DFT results

## roubaultite (Cu₂U₃O₈(CO₃)₂(OH)₂·4H₂O)
r2SCAN+rVV10 results
ΔH_f: -1.81 eV/atom